MN15-L run on Bi7SbTe12 in Pm finished: calculated min. direct gap = 0.813 eV
DFT-r2SCAN run on RhIn3 in Pnma finished: volume = 20.8 Å³ per atom